We ran r²SCAN+rVV10 on PtBi2 [Pnnm] and found that its resistivity times mean free path along worst axis is 19.8 ×10⁻¹⁶ Ω m².

We ran r²SCAN on Zr2Bi [Cmcm, no. 63] and found that its resistivity times mean free path along worst axis is 21.5 ×10⁻¹⁶ Ω m² and its spin polarisation of current is 22 %.

When Au2NbAl [P4/mmm, no. 123] is calculated with r²SCAN, the resistivity times mean free path along worst axis is 13.6 ×10⁻¹⁶ Ω m².

When Sr2PdAg3Ga4 [P-4m2, no. 115] is calculated with r²SCAN, the resistivity times mean free path along worst axis is 28.8 ×10⁻¹⁶ Ω m².

We ran r²SCAN on Y5MgIn6 [Immm, no. 71] and found that its resistivity times mean free path along worst axis is 33.4 ×10⁻¹⁶ Ω m².

We ran r²SCAN on Ti3Co2Al [P4/mmm, no. 123] and found that its resistivity times mean free path along worst axis is 23.1 ×10⁻¹⁶ Ω m² and its spin polarisation of current is 37 %.

We ran r²SCAN on Sr3PtIn3 [C2/m, no. 12] and found that its resistivity times mean free path along worst axis is 60.4 ×10⁻¹⁶ Ω m².

When VRu2Ir [P1] is calculated with r²SCAN, the resistivity times mean free path along worst axis is 13.5 ×10⁻¹⁶ Ω m².

We ran r²SCAN on Ca3Zn4Si4 [Immm, no. 71] and found that its resistivity times mean free path along worst axis is 143 ×10⁻¹⁶ Ω m².

We ran r²SCAN+rVV10 on Pd2RhTe6 [P-31m] and found that its resistivity times mean free path along worst axis is 25.7 ×10⁻¹⁶ Ω m².

When W5N6 [P63/mcm] is calculated with r²SCAN, the resistivity times mean free path along worst axis is 84.0 ×10⁻¹⁶ Ω m².

When La3Ru2Ga7 [Cmmm] is calculated with r²SCAN, the resistivity times mean free path along worst axis is 34.8 ×10⁻¹⁶ Ω m².

We ran r²SCAN on β-ZrSi [Cmcm, no. 63] and found that its resistivity times mean free path along worst axis is 26.8 ×10⁻¹⁶ Ω m².

We ran r²SCAN on V6Mn5Ge [Immm, no. 71] and found that its resistivity times mean free path along worst axis is 20.6 ×10⁻¹⁶ Ω m² and its spin polarisation of current is -53 %.

When Au5GeBi2 [Cm, no. 8] is calculated with r²SCAN, the resistivity times mean free path along worst axis is 22.4 ×10⁻¹⁶ Ω m².

When La3Ag9Zn2 [Immm, no. 71] is calculated with r²SCAN, the resistivity times mean free path along worst axis is 25.9 ×10⁻¹⁶ Ω m².

We ran r²SCAN on Pt3Au2Ga8 [Cmmm, no. 65] and found that its resistivity times mean free path along worst axis is 17.7 ×10⁻¹⁶ Ω m².

We ran r²SCAN on TiAuAl [P63/mmc, no. 194] and found that its resistivity times mean free path along worst axis is 30.7 ×10⁻¹⁶ Ω m².

When ZrCo5Zn7 [Imm2] is calculated with r²SCAN, the resistivity times mean free path along worst axis is 19.7 ×10⁻¹⁶ Ω m² and the spin polarisation of current is 51 %.

We ran r²SCAN on VRuP [Pnma] and found that its resistivity times mean free path along worst axis is 65.7 ×10⁻¹⁶ Ω m².

We ran r²SCAN on ZrCo2GaAl4 [I4/mmm, no. 139] and found that its resistivity times mean free path along worst axis is 48.8 ×10⁻¹⁶ Ω m² and its spin polarisation of current is 6 %.

When TaCrGaC [P63mc, no. 186] is calculated with r²SCAN, the resistivity times mean free path along worst axis is 122 ×10⁻¹⁶ Ω m².

When Y4SiCBi [Cmcm, no. 63] is calculated with r²SCAN, the resistivity times mean free path along worst axis is 31.8 ×10⁻¹⁶ Ω m².

We ran r²SCAN on La6AgSi2 [Immm, no. 71] and found that its resistivity times mean free path along worst axis is 49.1 ×10⁻¹⁶ Ω m² and its spin polarisation of current is -2 %.